With LDA, we obtain for Co$_{3}$Ni$_{5}$Cu$_{2}$ in P3m1 a density of electronic states g(E) within roughly 0.4 eV on either side of the Fermi level of 1.153 states/eV per atom, a degree of spin polarisation around E$_{F}$ of -62.97 % and a max. atomic spin moment m$_{s}$ of 1.639 μB.